Computed values

| Compound | Symmetry | Functional | Result |
|---|---|---|---|
| Hg₂Cd₄S₃Se₃ | P3m1 | Stillinger-Weber (force field) | cell volume per atom 26 Å³/atom |
| MnFe2Co4Ni2 | P3m1 | HSE06 hybrid DFT | electronic density of states near the Fermi level (within about 0.2 eV) 0.298 states/eV per atom; spin polarization ratio near the Fermi energy -35.17 %; maximum local spin moment 3.569 Bohr magnetons |
| TeSe₃O₈ | Pm | DD-r²SCANH | computed E_gap 5.6 eV |
| ordered Si₀.₅Sn₀.₅ | P6₃mc | MACE-MPA-0 (machine-learned potential) | cell volume per atom 27 Å³/atom |